Calculations on Sr₂IrAuC [#123] with DFT-PBEsol yield a resistivity times mean free path, ρλ (in the basal plane) of 51.48 10⁻¹⁶ Ω m², a resistivity times mean free path, ρλ (along c) of 7.882 10⁻¹⁶ Ω m², a Poisson's ratio (Hill average) of 0.287, a longitudinal speed of sound in a polycrystal of 3.827 km/s, a transverse speed of sound in a polycrystal of 2.092 km/s and an elastic Debye temperature of 246.5 K.